Compound & Symmetry & Case & Method & Remark & Result \\
\hline
SrPdZnGa2 & I-4m2 & - & HSE06 & - & lowest Γ-point phonon frequency excluding acoustic modes (imaginary reported as negative) 18.04 1/cm \\
V2W3C2N3 & P-6m2 & - & LDA & - & D(E) averaged from about 0.2 eV below to about 0.2 eV above E_F 0.293 states/eV per atom \\
Mg3BN3 & P4/mmm & - & LMBJ & doubtful & hole effective mass m_h* harmonically averaged over directions 1.021 m0 \\
KMg2InSe2S2 & Fmm2 & - & PBEsol & - & bulk modulus 32 GPa \\
Cu2OSe & Cc & - & r2SCAN+rVV10 & doubtful: it includes the strain energy of another functional's geometry & heat of formation -0.34 eV/atom \\
AgInTe2O8 & C2/m & - & revTPSS & - & volume 16.4 Å³/atom \\
CaScTaPt2 & I-4m2 & - & rSCAN & - & D(E) averaged from about 0.2 eV below to about 0.2 eV above E_F 0.516 states/eV per atom \\
Ba5Sb2OTe & P4/mmm & - & PBEsol & - & Θ_D (elastic) 190.6 K \\
LiYRhAs & F-43m & - & PBEsol & - & conduction-band effective mass 0.42 m0 \\
Sc2CoAg & P4/mmm & - & HSE06 & - & D(E) averaged from about 0.2 eV below to about 0.2 eV above E_F 0.467 states/eV per atom; spin polarization P close to the Fermi level 20.12 %; largest local magnetic moment (spin contribution) 1.774 μ_B \\
W2Re & Cmmm & - & GAM & - & heat of formation 0.05 eV/atom \\
BaSr3H4N4 & Imm2 & - & PBEsol & doubtful & low-frequency dielectric constant 14.8 \\
TiSnTe4 & P3m1 & +1.5% biaxial strain in the (0001) plane, other dimensions held & rVV10 & - & lowest Γ-point phonon frequency excluding acoustic modes (imaginary reported as negative) 13.15 1/cm \\
TiNi2Al & Fm-3m & - & MACE-MPA-0 (machine-learned potential) & without LO-TO splitting & highest optical phonon frequency at Γ 289 1/cm \\
GaB2P3 & P3m1 & - & r2SCAN & - & conduction-band effective mass 0.33 m0 \\
LaNi5Al2 & I4/mmm & - & r2SCAN & - & D(E) averaged from about 0.2 eV below to about 0.2 eV above E_F 0.413 states/eV per atom \\